{"compound": "LaPtIn3", "space_group": "I4mm", "method": "r²SCAN", "unscreened plasma energy of the conduction electrons [eV]": 4.74, "lowest bare plasma energy over all polarisations [eV]": 4.31, "energy of the lowest-lying plasmon [eV]": 11.73, "plasmonic FOM (−Re ε/Im ε) at 633 nm": 0.12, "opaque-surface solar absorptance α_sol [%]": 41, "visible light transmittance of a 10 nm film [%]": 25}